First-principles data

Within PET-MAD-S 1.6+D3(BJ) (machine-learned potential), an ultrathin sheet of Ti2N2ClBr [Pmm2, No. 25] (N = 3 layers) is found to have a cleaving energy of 0.30 J m⁻².
A Ga-on-Al substitution in In5AlP5As [P3m1, No. 156] (1-in-4 replacement) was studied in DFT-PBEsol, where its energy of substitution equals 0.41 eV.
Ga4AlAs5(11-20) [R3m, No. 160] (film thickness 8.1 Å) was studied in DFT-PBE, where its E_vac − E_VBM equals 5.04 eV.
A Si-on-C substitution (site 5 of 5) in Al4HfZrC5 [Cm, No. 8] (1-in-15 replacement) was studied in rev-vdW-DF2 (remark: doubtful: it includes the strain energy of another functional's geometry), where its energy of substitution equals 1.69 eV.